Within HSE06-D3(BJ)//r²SCAN+rVV10, the reaction O-H* + MoO2Br2 → O-MoO2Br* + HBr at a full inhibitor layer of (dimethylamino)trimethylsilane (bound by SiMe3(NMe2) + H* → SiC3H9* + C2H7N; 2.8 per nm²), less one molecule per cell, on OH-terminated amorphous SiO2 (4.1 OH nm⁻²) (1.45 nm² supercell) (remark: not checked against measurements; one patch of a glass that a learned potential made; the slab has a lower form) is found to have a saddle-point energy relative to the isolated reactants of 0.19 eV, a reaction barrier from the adsorbed state of 0.91 eV, a TS energy on the inhibited surface relative to that on the uninhibited surface, each at its best site of 0.25 eV, an E(adsorbed products) − E(separated reactants) of -0.31 eV and an overall energy change of reaction from isolated reactants to isolated products of 0.10 eV. Within r²SCAN+rVV10, the reaction [C2H2N3]* + HfCl4 → Cl* + [C2H2N3]HfCl3 at a full inhibitor layer of 1,2,4-triazole (bound by triazole + NH2* → C2H2N3* + NH3; 3.4 per nm²) on amorphous Si3N4 with surface densities of 4.3 NH2 and 4.3 NH per nm² (1.16 nm² supercell) (remark: not checked against measurements; its edge-sharing tetrahedra may be unusually reactive; one patch of a glass that a learned potential made; the slab has a lower form) is found to have a saddle-point energy relative to the isolated reactants of 0.66 eV, a reaction barrier from the adsorbed state of 2.29 eV, an E(adsorbed products) − E(separated reactants) of -0.65 eV and an overall energy change of reaction from isolated reactants to isolated products of 0.17 eV.